DFT results

surface reaction of acac ligands with adsorbed H₂O to adsorbed Hacac and OH on Ir(100), Hacac: acetylacetone (enol), acac: acetylacetonate by r²SCAN+rVV10//rev-vdW-DF2 (remark: the same calculation in rev-vdW-DF2 missed its lab check) → ΔE‡ from the separately adsorbed reactants 0.64 eV
reaction Rh(acac)(cod)* + O* → Rh(acac)* + cyclo[CH(O)CH2CH2CHCHCH2CH2CH]* on Rh(211) precovered with 7.9 O per nm², 1.78 nm² cell, acac: acetylacetonate, cod: 1,5-cyclooctadiene by optB88-vdW//rev-vdW-DF2 (remark: the same calculation in rev-vdW-DF2 missed its lab check on clean surfaces' barriers; the surface itself rearranges; the layer rearranges into a higher form than its reference, and a lower one may exist; the barrier may be too high, as the path starts above the reactants' lowest state; the barrier may be too low, as DFT didn't follow the whole path; a lower path may have been missed; DFT didn't follow the whole path) → ΔE‡ from the separately adsorbed reactants 3.26 eV
reaction Mo(CH2CHCH2)Cp(CO)2* + O* → Mo(CH2CHCH2)Cp(CO)* + CO2* on Mo(111) by optB88-vdW//rev-vdW-DF2 (remark: the same calculation in rev-vdW-DF2 missed its lab check; the barrier may be far too high, as the path may not begin at the reactant's lowest pose; only an estimate, as no saddle converged) → ΔE‡ from the separately adsorbed reactants 1.81 eV
the reaction NH3* + Cl* → NH2* + HCl* on Ru(0001) precovered with 5.9 Cl per nm², 1.02 nm² cell by rev-vdW-DF2 (remark: this method missed its lab check on clean surfaces' barriers) → ΔE‡ from the separately adsorbed reactants 1.99 eV, reverse activation energy relative to the separately adsorbed products 0.52 eV